Calculated properties

- Bi(011̄2) contact to Si₂CN₄(100): r²SCAN+rVV10 with HSE06 band edges (remark: this method failed a lab check: a barrier's change between two metals on one substrate) n-type SBH 3.53 eV, p-type SBH 2.24 eV
- Immm Nb3B4(001) on Pm-3m ZrRh3(110): r²SCAN+rVV10 work of separation 4.98 J/m², shortest nearest-neighbour distance across the interface 2.26 Å, contact potential -0.605 eV
- monoclinic Ga₂O₃(100)/cubic CdS(100) heterojunction: r²SCAN+rVV10 with HSE06 band edges VBM of Ga₂O₃ relative to CdS -1.91 eV, CBM of Ga₂O₃ relative to CdS 0.148 eV
- cubic PbTiO₃(100)/CdTe(110) heterojunction: r²SCAN+rVV10 with HSE06 band edges VBM of PbTiO₃ relative to CdTe -1.50 eV, CBM of PbTiO₃ relative to CdTe -0.0886 eV
- Hf₅Ge₃(101̄0)/YNiSb(110) stack: r²SCAN+rVV10 shortest nearest-neighbour distance across the interface 2.57 Å, potential step due to the interface dipole 0.231 eV
- PdCoO₂/Ge(110) interface: r²SCAN with HSE06 band edges (remark: this method failed a lab check: a barrier's change between two nitrides or other such compounds on Si or Ge) n-type SBH 0.252 eV, p-type SBH 0.401 eV
- SnO(001)/MgBr₂(0001) stack: r²SCAN+rVV10 work of separation 0.165 J/m², shortest nearest-neighbour distance across the interface 3.90 Å, potential step due to the interface dipole 0.112 eV
- C2/m In2Si2O7(010) on P-3m1 HfS2(0001): r²SCAN+rVV10 with HSE06 band edges VBM of In₂Si₂O₇ relative to HfS₂ -0.399 eV, CBM of In₂Si₂O₇ relative to HfS₂ 2.53 eV
- Pmmm KAuO2(010) on F-43m InP(100): r²SCAN+rVV10 work of separation 0.617 J/m², shortest nearest-neighbour distance across the interface 2.31 Å, potential step due to the interface dipole -3.18 eV
- Ag(111)/Ta₃AlC₂(0001) stack: r²SCAN+rVV10 work of separation 3.30 J/m², shortest nearest-neighbour distance across the interface 2.67 Å, contact potential -0.669 eV
- Au(110)/Nd₂O₂Te(103) stack: r²SCAN+rVV10 (remark: this method failed a lab check: work of separation) work of separation 1.24 J/m²
- a-Er₀.₅Zn₀.₅O₀.₉₁N₀.₂₃/GaN: r²SCAN with hybrid band edges (remark: a learned potential made the glass; 4f levels left out) valence-edge offset (barrier for holes) -0.154 eV
- smithsonite (ZnCO3) (R-3c): r²SCAN+rVV10 volumetric mass density 4.51 g/cm³, E_hull (compound itself excluded from the hull) -127 meV atom⁻¹, energy of cohesion 5.21 eV per atom [measured: density = 4398 kg/m³ (293 K)]
- Fm-3m ZrO2(110) on Cmcm DyCl3(001): r²SCAN+rVV10 with HSE06 band edges (remark: 4f levels left out) VBM of ZrO₂ relative to DyCl₃ 2.56 eV, CBM of ZrO₂ relative to DyCl₃ 2.77 eV
- cubic NbN(100) contact to NaScO₂(101̄4), lattice match 2: r²SCAN+rVV10 with HSE06 band edges (remark: this method failed a lab check: a barrier's change between two metals on one substrate) n-type SBH 2.09 eV, p-type SBH 3.70 eV
- Ni₂Si(100)/TaN(101̄1) [P6̄m2] stack: r²SCAN+rVV10 work of separation 4.62 J/m², shortest nearest-neighbour distance across the interface 1.92 Å, contact potential 0.204 eV